Simulation summary

gaseous GeCl4(PMe3), name: tetrachloro(trimethylphosphine)germanium | G0W0@ωB97X-D3(BJ)//ωB97X-D3(BJ) | negative of the energy of occupied level 7 relative to vacuum, counted from the highest, degenerate levels grouped: 13.5 eV | negative of the energy of occupied level 8 relative to vacuum, counted from the highest, degenerate levels grouped: 13.8 eV | negative of the energy of occupied level 9 relative to vacuum, counted from the highest, degenerate levels grouped: 14.8 eV | negative of the energy of occupied level 10 relative to vacuum, counted from the highest, degenerate levels grouped: 15.3 eV | negative of the energy of occupied level 11 relative to vacuum, counted from the highest, degenerate levels grouped: 16.1 eV | negative of the energy of occupied level 12 relative to vacuum, counted from the highest, degenerate levels grouped: 17.4 eV
gaseous NbMe, name: methylniobium | G0W0@ωB97X-D3(BJ)//ωB97X-D3(BJ) (remark: not checked against measurements) | negative of the energy of occupied level 7 relative to vacuum, counted from the highest, degenerate levels grouped: 21.1 eV | negative of the energy of occupied level 8 relative to vacuum, counted from the highest, degenerate levels grouped: 37.6 eV | negative of the energy of occupied level 9 relative to vacuum, counted from the highest, degenerate levels grouped: 38.7 eV
gaseous Si(nPr)F3, name: trifluoro(propyl)silane | G0W0@ωB97X-D3(BJ)//ωB97X-D3(BJ) | negative of the energy of occupied level 7 relative to vacuum, counted from the highest, degenerate levels grouped: 15.4 eV | negative of the energy of occupied level 8 relative to vacuum, counted from the highest, degenerate levels grouped: 15.9 eV | negative of the energy of occupied level 9 relative to vacuum, counted from the highest, degenerate levels grouped: 16.6 eV | negative of the energy of occupied level 10 relative to vacuum, counted from the highest, degenerate levels grouped: 16.7 eV | negative of the energy of occupied level 11 relative to vacuum, counted from the highest, degenerate levels grouped: 17.3 eV | negative of the energy of occupied level 12 relative to vacuum, counted from the highest, degenerate levels grouped: 18.1 eV
gaseous Ta(NtBu)H3, name: (tert-butylimido)trihydridotantalum | G0W0@ωB97X-D3(BJ)//ωB97X-D3(BJ) (remark: not checked against measurements) | negative of the energy of occupied level 7 relative to vacuum, counted from the highest, degenerate levels grouped: 14.0 eV | negative of the energy of occupied level 8 relative to vacuum, counted from the highest, degenerate levels grouped: 15.3 eV | negative of the energy of occupied level 9 relative to vacuum, counted from the highest, degenerate levels grouped: 15.6 eV | negative of the energy of occupied level 10 relative to vacuum, counted from the highest, degenerate levels grouped: 17.8 eV | negative of the energy of occupied level 11 relative to vacuum, counted from the highest, degenerate levels grouped: 22.4 eV | negative of the energy of occupied level 12 relative to vacuum, counted from the highest, degenerate levels grouped: 23.0 eV
gaseous Ru(acac)2, name: bis(acetylacetonato)ruthenium | G0W0@ωB97X-D3(BJ)//ωB97X-D3(BJ) (remark: not checked against measurements) | negative of the energy of occupied level 7 relative to vacuum, counted from the highest, degenerate levels grouped: 8.9 eV | negative of the energy of occupied level 8 relative to vacuum, counted from the highest, degenerate levels grouped: 9.7 eV | negative of the energy of occupied level 9 relative to vacuum, counted from the highest, degenerate levels grouped: 9.8 eV | negative of the energy of occupied level 10 relative to vacuum, counted from the highest, degenerate levels grouped: 10.6 eV | negative of the energy of occupied level 11 relative to vacuum, counted from the highest, degenerate levels grouped: 11.6 eV | negative of the energy of occupied level 12 relative to vacuum, counted from the highest, degenerate levels grouped: 12.2 eV
gaseous MoCl4(OiPr), name: tetrachloro(isopropoxo)molybdenum | G0W0@ωB97X-D3(BJ)//ωB97X-D3(BJ) (remark: not checked against measurements) | negative of the energy of occupied level 7 relative to vacuum, counted from the highest, degenerate levels grouped: 11.8 eV | negative of the energy of occupied level 8 relative to vacuum, counted from the highest, degenerate levels grouped: 12.4 eV | negative of the energy of occupied level 9 relative to vacuum, counted from the highest, degenerate levels grouped: 12.6 eV | negative of the energy of occupied level 10 relative to vacuum, counted from the highest, degenerate levels grouped: 12.8 eV | negative of the energy of occupied level 11 relative to vacuum, counted from the highest, degenerate levels grouped: 13.2 eV | negative of the energy of occupied level 12 relative to vacuum, counted from the highest, degenerate levels grouped: 13.3 eV
gaseous Hf(iPr)Cl3, name: trichloro(isopropyl)hafnium | G0W0@ωB97X-D3(BJ)//ωB97X-D3(BJ) (remark: not checked against measurements) | negative of the energy of occupied level 7 relative to vacuum, counted from the highest, degenerate levels grouped: 13.2 eV | negative of the energy of occupied level 8 relative to vacuum, counted from the highest, degenerate levels grouped: 13.8 eV | negative of the energy of occupied level 9 relative to vacuum, counted from the highest, degenerate levels grouped: 14.0 eV | negative of the energy of occupied level 10 relative to vacuum, counted from the highest, degenerate levels grouped: 14.5 eV | negative of the energy of occupied level 11 relative to vacuum, counted from the highest, degenerate levels grouped: 15.3 eV | negative of the energy of occupied level 12 relative to vacuum, counted from the highest, degenerate levels grouped: 15.8 eV
gaseous Ir(dmae)2, name: bis(2-dimethylaminoethoxo)iridium | G0W0@ωB97X-D3(BJ)//ωB97X-D3(BJ) (remark: not checked against measurements) | negative of the energy of occupied level 7 relative to vacuum, counted from the highest, degenerate levels grouped: 9.2 eV | negative of the energy of occupied level 8 relative to vacuum, counted from the highest, degenerate levels grouped: 9.3 eV | negative of the energy of occupied level 9 relative to vacuum, counted from the highest, degenerate levels grouped: 10.0 eV | negative of the energy of occupied level 10 relative to vacuum, counted from the highest, degenerate levels grouped: 10.3 eV | negative of the energy of occupied level 11 relative to vacuum, counted from the highest, degenerate levels grouped: 10.5 eV | negative of the energy of occupied level 12 relative to vacuum, counted from the highest, degenerate levels grouped: 11.8 eV